Simulation summary

ZrTi2NiSi4 (Pm) / PBEsol (remark: doubtful: it includes the strain energy of another functional's geometry) / formation energy: -0.7 eV atom⁻¹
tetragonal Ga3Ta2 (P4/m) / PBEsol / formation energy: -0.2 eV atom⁻¹
GdFeB4 (Pbam) / PBE+U / formation energy: -0.6 eV atom⁻¹
orthorhombic Ti3Zr3Hf2Si8 (Pmm2) / SCAN (remark: doubtful: it includes the strain energy of another functional's geometry) / formation energy: -0.5 eV atom⁻¹
trigonal Ga2BAsSb2 (P3m1) / PBEsol+D3(BJ) (remark: doubtful: it includes the strain energy of another functional's geometry) / formation energy: 0.1 eV atom⁻¹
Ge2Sb2S5 (P-3m1) / PBE (remark: doubtful: it includes the strain energy of another functional's geometry) / formation energy: -0.2 eV atom⁻¹
orthorhombic Ga2MgGeN4 (Pmm2) / PBEsol+D3 / formation energy: -0.8 eV atom⁻¹
tetragonal GaPO4 (gallium phosphate) (I-4) / PBE / formation energy: -2.1 eV atom⁻¹; vs experiment: GaPO4 (trigonal, P3121): formation enthalpy -1413 kJ/mol
In2NP (Pmn21) / r2SCAN / formation energy: -0.1 eV atom⁻¹
monoclinic Pt7CoGeSn3 (Pm) / PBE / formation energy: -0.3 eV atom⁻¹
orthorhombic SnCu6Sb (Pmm2) / PBE / formation energy: 0.0 eV atom⁻¹
monoclinic VCrTe4 (P2/m) / LDA (remark: doubtful: it includes the strain energy of another functional's geometry) / formation energy: -0.1 eV atom⁻¹
monoclinic Fe3OsB4 (Pm) / r2SCAN (remark: doubtful: it includes the strain energy of another functional's geometry) / formation energy: -0.2 eV atom⁻¹
orthorhombic Ti2LaKO6 (Pmm2) / PBEsol / formation energy: -3.1 eV atom⁻¹
L21 InAu2Tb / r²SCAN+rVV10 (remark: doubtful: it includes the strain energy of another functional's geometry) / formation energy: -0.8 eV atom⁻¹
Li6MgCl8 (Fm-3m) / r2SCAN / formation energy: -2.1 eV atom⁻¹
trigonal GaInCu2O4 (P-3m1) / r2SCAN / formation energy: -1.4 eV atom⁻¹
rhombohedral Si7Ge3Sn4 (R3m) / PBE (remark: doubtful: it includes the strain energy of another functional's geometry) / formation energy: 0.2 eV atom⁻¹
Li3Zr2Ir3B (R3m) / LDA (remark: doubtful: it includes the strain energy of another functional's geometry) / formation energy: -0.4 eV atom⁻¹
trigonal NbSi4C5 (P3m1) / r2SCAN / formation energy: -0.2 eV atom⁻¹
tetragonal Fe3Mn (P4/mmm) / MACE-MPA-0 (machine-learned potential) / formation energy: 0.1 eV atom⁻¹
Na2Hg2CS (P-6m2) / r2SCAN (remark: doubtful: it includes the strain energy of another functional's geometry) / formation energy: 0.4 eV atom⁻¹
trigonal Zn3HgS3Se (P3m1) / MACE-MPA-0 (machine-learned potential) / formation energy: -0.6 eV atom⁻¹
tetragonal NbZrO4 (P4/mmm) / r2SCAN / formation energy: -3.1 eV atom⁻¹
trigonal MnCdMgO3 (P3m1) / PBEsol / formation energy: -1.6 eV atom⁻¹
LaLuO3 (P3m1) / LDA / formation energy: -3.7 eV atom⁻¹
monoclinic AlIn2YN4 (Pm) / PBE (remark: doubtful: it includes the strain energy of another functional's geometry) / formation energy: -0.6 eV atom⁻¹
orthorhombic ordered CsCl0.75Br0.25 (Pmmm) / LDA / formation energy: -2.1 eV atom⁻¹
CaZn5O6 (Cm) / BLYP / formation energy: -1.8 eV atom⁻¹
monoclinic InYSi2O7 (C2) / PBE (remark: doubtful: it includes the strain energy of another functional's geometry) / formation energy: -2.7 eV atom⁻¹
orthorhombic TaW3GeSi7 (Imm2) / PBEsol / formation energy: -0.4 eV atom⁻¹
perovskite cesium cadmium fluoride / SevenNet-0 (machine-learned potential) / formation energy: -2.4 eV atom⁻¹